Computed values

Compound & Symmetry & System & Theory & Result \\
\hline
tetragonal Ga$_{6}$PdBa & P4/mmm & +2% biaxial strain in the (001) plane & DFT-r2SCAN & electronic DOS in a window of about ±0.2 eV centered on the Fermi energy 0.350 states/eV per atom; strain energy 5.694 meV per atom; half-trace of the in-plane stress tensor (compression negative) 2.238 GPa \\
orthorhombic CoTaTi & Fmmm & +4.5% biaxial strain in the (010) plane & rMS-RPBEl & electronic DOS in a window of about ±0.2 eV centered on the Fermi energy 1.171 states/eV per atom \\